Calculated properties

Task: estimate the TASK result for Nb substituting for Y in YScO3 in Pnma (25% Nb).
Answer: total magnetic moment per cell 2 μB and largest atomic spin magnetic moment 1.531 μB

Task: estimate the HSE06+SOC result for the neutral point defect V_Sc (site 2 of 2) in Al2ScN3 in P3m1 (supercell of 48 atoms) (remark: doubtful).
Answer: total magnetic moment per cell 3 μB

Task: estimate the DFT-PBEsol result for a neutral Ti vacancy (site 3 of 3) in SrTi2O5 in C2 (48-atom cell) (remark: doubtful: two programs disagree under PBEsol).
Answer: total magnetic moment per cell 4 μB

Q: What does HISS give for Ru substituting for Ti (site 2 of 2) in γ-Ti3O5 in C2/c (1 in 12)?
A: The total magnetic moment per cell is 6 μB and the largest atomic spin magnetic moment is 0.721 μB.